Calculated properties

r²SCAN+rVV10 gives C₅H₈N₆O [P1̄, No. 2] a shear modulus of 10.5 GPa, a Young's modulus of 26.5 GPa, a Poisson ratio of 0.26, a density of 1.64 g/cm³, a hydrostatic bulk modulus of 14.2 GPa and a universal anisotropy index of 9.0.
r²SCAN gives V2MoAu [P4/mmm] a shear modulus of 87.3 GPa, a Young's modulus of 226 GPa, a Poisson ratio of 0.30, a density of 10.9 g/cm³, a hydrostatic bulk modulus of 186 GPa and a universal anisotropy index of 0.07.
r²SCAN gives HoCo₃B₂ [P6/mmm, No. 191] a shear modulus of 142 GPa, a Young's modulus of 348 GPa, a Poisson ratio of 0.23, a density of 9.46 g/cm³, a hydrostatic bulk modulus of 212 GPa and a universal anisotropy index of 0.09.
r²SCAN gives Hf₂TiIrAu₂Al₃ [Amm2, No. 38] a shear modulus of 72.1 GPa, a Young's modulus of 188 GPa, a Poisson ratio of 0.30, a density of 11.4 g/cm³, a hydrostatic bulk modulus of 158 GPa and a universal anisotropy index of 0.44.
r²SCAN gives BiP4O12 [C2/c] a shear modulus of 35.0 GPa, a Young's modulus of 82.1 GPa, a Poisson ratio of 0.17, a density of 4.00 g/cm³, a hydrostatic bulk modulus of 41.0 GPa and a universal anisotropy index of 0.51.
r²SCAN predicts that HfTi₂Al [Cmcm, No. 63] has a shear modulus of 59.9 GPa, a Young's modulus of 152 GPa, a Poisson ratio of 0.27, a density of 6.99 g/cm³, a hydrostatic bulk modulus of 110 GPa and a universal anisotropy index of 0.43.
r²SCAN gives Nb₃Zn₂N [P4₁32, No. 213] a shear modulus of 121 GPa, a Young's modulus of 304 GPa, a Poisson ratio of 0.25, a density of 8.28 g/cm³, a hydrostatic bulk modulus of 204 GPa and a universal anisotropy index of 0.02.
r²SCAN predicts that Hf₄CuGa₃ [Pmm2, No. 25] has a shear modulus of 65.9 GPa, a Young's modulus of 170 GPa, a Poisson ratio of 0.29, a density of 11.3 g/cm³, a hydrostatic bulk modulus of 133 GPa and a universal anisotropy index of 2.6.
r²SCAN predicts that ScTiCo₂ [P4/mmm, No. 123] has a shear modulus of 80.5 GPa, a Young's modulus of 200 GPa, a Poisson ratio of 0.24, a density of 6.08 g/cm³, a hydrostatic bulk modulus of 130 GPa and a universal anisotropy index of 0.01.
r²SCAN predicts that MgHfZr [P4/nmm] has a shear modulus of 37.9 GPa, a Young's modulus of 96.7 GPa, a Poisson ratio of 0.28, a density of 7.20 g/cm³, a hydrostatic bulk modulus of 71.5 GPa and a universal anisotropy index of 1.2.
r²SCAN gives Ti₅SiSb₃ [P6₃/mcm, No. 193] a shear modulus of 77.8 GPa, a Young's modulus of 193 GPa, a Poisson ratio of 0.24, a density of 6.61 g/cm³, a hydrostatic bulk modulus of 125 GPa and a universal anisotropy index of 0.04.
r²SCAN gives magnesium cobalt sulfide [Fd3̄m, No. 227] a shear modulus of 46.8 GPa, a Young's modulus of 122 GPa, a Poisson ratio of 0.31, a density of 3.87 g/cm³, a hydrostatic bulk modulus of 107 GPa and a universal anisotropy index of 0.66.
r²SCAN+rVV10 predicts that AgInAl₄Te₈ [C2, No. 5] has a shear modulus of 18.1 GPa, a Young's modulus of 46.0 GPa, a Poisson ratio of 0.27, a density of 5.02 g/cm³, a hydrostatic bulk modulus of 33.3 GPa and a universal anisotropy index of 0.94.
r²SCAN predicts that Ti₂AuSi₂ [P4/mbm, No. 127] has a shear modulus of 88.8 GPa, a Young's modulus of 224 GPa, a Poisson ratio of 0.26, a density of 7.67 g/cm³, a hydrostatic bulk modulus of 157 GPa and a universal anisotropy index of 0.46.
r²SCAN gives thallium zinc phosphate [P2₁, No. 4] a shear modulus of 17.8 GPa, a Young's modulus of 47.5 GPa, a Poisson ratio of 0.33, a density of 5.75 g/cm³, a hydrostatic bulk modulus of 45.6 GPa and a universal anisotropy index of 0.84.
r²SCAN+rVV10 gives Mg2P2Se6 [C2/m] a shear modulus of 17.3 GPa, a Young's modulus of 42.9 GPa, a Poisson ratio of 0.24, a density of 4.03 g/cm³, a hydrostatic bulk modulus of 23.2 GPa and a universal anisotropy index of 4.1.
r²SCAN+rVV10 predicts that BaCu₂SiSe₃S [P1, No. 1] has a shear modulus of 17.2 GPa, a Young's modulus of 45.1 GPa, a Poisson ratio of 0.31, a density of 4.87 g/cm³, a hydrostatic bulk modulus of 37.6 GPa and a universal anisotropy index of 1.5.
r²SCAN predicts that Y5Au4In [P4/mmm] has a shear modulus of 32.8 GPa, a Young's modulus of 87.1 GPa, a Poisson ratio of 0.33, a density of 9.41 g/cm³, a hydrostatic bulk modulus of 85.3 GPa and a universal anisotropy index of 0.16.
r²SCAN gives MnNiZn [Imm2, No. 44] a shear modulus of 54.6 GPa, a Young's modulus of 144 GPa, a Poisson ratio of 0.32, a density of 7.82 g/cm³, a hydrostatic bulk modulus of 132 GPa and a universal anisotropy index of 5.4.
r²SCAN predicts that SrMg₄In₁₅ [P4/mmm, No. 123] has a shear modulus of 12.2 GPa, a Young's modulus of 33.6 GPa, a Poisson ratio of 0.37, a density of 6.33 g/cm³, a hydrostatic bulk modulus of 43.7 GPa and a universal anisotropy index of 0.06.
r²SCAN gives Ga5As2PS3 [Pmm2] a shear modulus of 32.0 GPa, a Young's modulus of 79.9 GPa, a Poisson ratio of 0.25, a density of 4.23 g/cm³, a hydrostatic bulk modulus of 52.9 GPa and a universal anisotropy index of 1.0.
r²SCAN gives CuSe₃O₉ [Cc, No. 9] a shear modulus of 13.0 GPa, a Young's modulus of 30.2 GPa, a Poisson ratio of 0.16, a density of 3.65 g/cm³, a hydrostatic bulk modulus of 14.0 GPa and a universal anisotropy index of 1.6.
r²SCAN predicts that Mg₂Ag₃In [P3̄m1, No. 164] has a shear modulus of 29.6 GPa, a Young's modulus of 78.8 GPa, a Poisson ratio of 0.33, a density of 7.30 g/cm³, a hydrostatic bulk modulus of 76.8 GPa and a universal anisotropy index of 4.5.
r²SCAN+rVV10 predicts that gallaborane [C2/c, No. 15] has a shear modulus of 6.0 GPa, a Young's modulus of 15.0 GPa, a Poisson ratio of 0.25, a density of 1.84 g/cm³, a hydrostatic bulk modulus of 8.8 GPa and a universal anisotropy index of 0.89.